crystal; space group; case; theory; remark; result
gas-phase dissociative ionization e⁻ + BMe2(OSiH3) → BMe2 + SiH3O⁺ (rearranged) + 2 e⁻; -; -; ωB97M-V//ωB97X-D3(BJ); not checked against measurements; thermochemical reaction threshold ΔE(0 K) 12.58 eV
an adlayer of SiF on Si-terminated NbSi2(10-12); -; 1.53 nm² cell; optB88-vdW//rev-vdW-DF2; "not checked against measurements; the surface itself rearranges"; coverage-dependent average formation energy per adsorbate, θ = 5.9 nm⁻², relative to HF, SiH4 and H2 in the gas phase -1.60 eV
quartz (silicon dioxide); P3221, No. 154; hydrogen in an interstitial position next to a boron-for-silicon substitution, charge -1, spin 1/2, about C1 symmetry, nucleus: O with 2 Si at 1.60 to 1.63 Å, 2.35 Å from the atom with the most spin; r2SCAN on HSE06 geometries; this charge is never the stable one; "oxygen-17 quadrupole coupling constant (QCC) -5.46 MHz; atomic spin population (Voronoi partitioning) 0.025 electrons"
beta-silicon nitride; -; mercury-for-silicon substitution, net spin 2 μB at charge 0 and 1 μB at charge -1; r2SCAN; "from an extrapolated curve; such values missed their lab check"; "E(q = 0, R_eq of q = -1) − E(q = 0, R_eq of q = 0) 0.47 eV; S (q = 0, from the q = -1 geometry) 8.8"
Si2N2O (disilicon dinitride oxide); Cmc21, No. 36; silicon vacancy defect, net spin 0 μB at charge 0 and 1 μB at charge -1, in a metastable form at charge 0; HISS; "one charge is never the lowest (negative U); this method missed its lab check"; "ε(0/1-) − E_v 1.39 eV; E_c − ε(0/1-) 6.04 eV"
non-crystalline InGaZnO4; -; O atom (neighbours Zn at 1.98 Å (which has 4 O), In at 2.09 Å (5 O), In at 2.16 Å (5 O), In at 2.16 Å (5 O)), defect-free, quenched sample 1, 1 eV broadening, energy scale calibrated to ZnO's measured peak; r2SCAN with half a core hole; "such values missed their lab check; a learned potential made the glass"; 5th peak energy in O K-XANES (of 5 peaks) 547.1 eV
clean Mo(110); -; "reaction SiPh(OMe)3 → C9H13O3Si* + H* (by C-H scission; SiPh(OMe)3 = trimethoxy(phenyl)silane), 1.12 nm² cell"; RPBE//r2SCAN+rVV10; "r2SCAN+rVV10 missed its lab check on barriers; crowded by its periodic images"; "activation energy E_a referenced to the adsorbed state 0.95 eV; apparent activation energy relative to the separated reactants -0.21 eV"
(2×1)-reconstructed Si(100) surface with each dimer atom capped by one H; -; "Al atom (in C5H13AlO; bonded to O and 2 C, and to Si of the surface) of reacted AlMe2(OiPr) (inserted into a surface Si-Si bond), coverage 0.85 per nm²"; r2SCAN on r2SCAN+rVV10 geometries; other products may be lower; "ground-state Bader charge of Al 2.23 e; Bader atomic charge q(Al) in the core-hole final state, hole charge counted 1.76 e; Bader electrons gained by the adsorbate upon core-hole creation (overestimates the charge transfer) 0.91"
an intermediate of the gas-phase oxidative addition MoCp(CO)(NO) + H2 → MoH2Cp(CO)(NO); -; singlet, with both the old and the new bonds; ωB97X-D3(BJ) (ωB97X-V for some structures); -; S − ΣS(free reactants) at 298 K, 1 bar -119.9 J/(mol K)
thermal ALD of TiSi2 on Si-terminated C54-TiSi2(111) from Ti(C6H6)2, then SiHCl3, then H2; -; doses: 10 Pa for 2 s then 100 Pa for 10 s then 100 Pa for 10 s, with 5 s purges; a mean-field microkinetic model on optB88-vdW//rev-vdW-DF2 (worse than guessing on published processes); "this model missed its lab check; the model has no sink for the precursor's carbon, so any that stays limits growth; saturation is unsure, as dense layers rebuild the surface; etching, with solid C favoured; that may be false, as this functional puts deposition too far uphill; the amount may depend on the film's assumed reach"; "net Si deposition per ALD cycle at 400 °C -10 atoms/nm²; net Ti deposition per ALD cycle at 400 °C -5.0 atoms/nm²"
amorphous oxide with a metal composition of In:Ga:Zn = 2:2:1; -; "O atom (bonded to 3 In; 3.28 Å from the defect) at interstitial H (charge +1; as a hydroxyl; nearest metals Zn at 2.5 Å, Zn at 2.6 Å, Ga at 2.7 Å, In at 2.7 Å and In at 2.9 Å)"; r2SCAN; "not checked against measurements; a learned potential made the glass; without the cell's charged background, about 0.2 eV higher per unit of positive charge; with the core hole its sign may differ"; "initial-state ΔBE(O 1s) vs. the O mean in the defect-free film -0.11 eV; initial-state O 1s core-level binding energy shift relative to the same atom in the defect-free structure 0.04 eV"
clean GaAs(110); -; "surface As atom (bonded to 3 Ga, and to Hf of the adsorbate; 0.3 Å below the adsorbate-free surface's top heavy atom) beside the adsorbed product of the step HfCl4 → HfCl3* + Cl*, coverage 0.74 per nm²"; r2SCAN ΔSCF on r2SCAN+rVV10 geometries; "its lab check passed, but had no case like this; its calibration, in a metal, may not carry over; the product may have lower forms"; As 3d5/2 BE (vs. E_vac of the adsorbate-free surface, one-point calibration to experiment) 45.91 eV